| crystal | space group | theory | surface energy per unit area [J m-2] |
|---|---|---|---|
| TiPd$_2$O$_6$(010) slab | Cmmm, #65 | DFT (r2SCAN) | 1.06 |
| La$_{15}$Ge$_9$O(10-10) slab | P6$_3$mc, #186 | DFT (r2SCAN) | 0.95 |
| Fe$_4$BiBa$_2$KO$_{10}$(10-10) slab | P6$_3$mc, #186 | DFT (r2SCAN) | 0.63 |
| CoFeP(10-10) slab | P-62m, #189 | DFT (r2SCAN) | 2.19 |